DFT results

Task: estimate the GGA-PBEsol result for substitutional Hf on the Ru site at a prismatic ⟨a⟩ edge dislocation in Ru (elemental ruthenium) (space group #194) (Burgers vector b = 1/3⟨11-20⟩, dislocation line ∥ [0001], glide plane (1-100), defect spacing along the line 8.5 Å).
Answer: distance between Hf and its closest neighboring atom at the core 2.69 Å, Löwdin Q(Hf), core site 0.12 e, lowest-energy site to core center distance 1.6 Å and excess Voronoi volume of its most stable site in the clean dislocation core 21.2 %

Task: estimate the LAK + Boltzmann transport result for P21/m AuAl(010) with 15.0 O atoms per nm², deposited at random and annealed (mean of 2 samples, 160 Å² surface cell, cell with β = 92°) (remark: the same calculation in r2SCAN missed its lab check on pure metals; a wider cell would probably scatter more).
Answer: complement of the specularity parameter, 1 - p (0 for specular scattering) 0.692, resistivity increase due to surface scattering times film thickness, per surface, for thick films, averaged over the direction of current flow 14.13 μΩ cm nm, excess resistivity × film thickness per surface, thick-film limit, for current flow along [100] 18.74 μΩ cm nm and added resistivity times thickness per surface of a thick film (current perpendicular to [100]) 9.52 μΩ cm nm

Q: What does HSE06 ΔSCF on r2SCAN geometries give for a substitutional N dopant adjacent to a substitutional Si dopant in C (carbon) (space group #227) (charge +1, atom: C with 3 C at 1.52 to 1.55 Å and 1 N at 1.54 Å, 1.5 Å from the defect) (remark: such values missed their lab check)?
A: The change in carbon 1s binding energy from its perfect-crystal value is 2.32 eV.

Task: estimate the LAK on r2SCAN geometries result for a Ga atom (bonded to 4 O; 3.33 Å from the defect) at an O vacancy (charge +2; the missing O was bonded to 4 In; nearest metals In at 2.0 Å, In at 2.3 Å, In at 2.4 Å, In at 2.4 Å and Ga at 3.3 Å) in amorphous In-Ga-Zn oxide (In:Ga:Zn = 3:1:2) (remark: such values missed their lab check; a learned potential made the glass; includes a lasting rearrangement of the glass).
Answer: gallium-71 quadrupolar coupling C_Q 15.5 MHz

Task: estimate the r2SCAN on rescaled PBEsol geometries result for a freestanding 4.99 nm thick membrane with (110) surface orientation, made of CoAl (cobalt monoaluminide) (space group #221) (25 monolayers, 300 K, transport along [1-10]) (remark: not checked against measurements).
Answer: ballistic conductance normalised to width 21.4 G₀/nm, area-specific ballistic conductance G_bal/A 0.333 ×10¹⁵ S/m², per-area ballistic conductance ratio (G/A)/(G/A)_bulk 0.877 and bulk-normalized conductivity (CRTA, same τ as bulk) 0.739

Q: What does DFT-LDA give for O-doped wurtzite Al0.75Sc0.25N with O on 6.25% of anion sites and charge-compensating vacancies on 2.08% of cation sites ((0001) film, ε_xx = ε_yy = -2%, single SQS cell (Al35Sc12N45O3)) (remark: not checked against measurements)?
A: The lattice constant a is 3.139 Å and the c-axis lattice constant is 5.047 Å.

Task: estimate the optB88-vdW//rev-vdW-DF2 result for the reaction CH2F2* → CHF2* + H* on Rh(111) (remark: the same calculation in rev-vdW-DF2 missed its lab check).
Answer: energy barrier for the surface reaction from the adsorbed initial state 0.77 eV and saddle-point energy with respect to the gaseous reactant 0.48 eV

Q: What does HSE06 ΔSCF on r2SCAN geometries give for As on N's site in wurtzite AlN (space group P63mc) (charge 0, atom: As with 4 Al at 2.23 to 2.27 Å, part of the defect) (remark: such values missed their lab check)?
A: The As 3d core-level shift with respect to As_Al in the +2 charge state is -6.33 eV.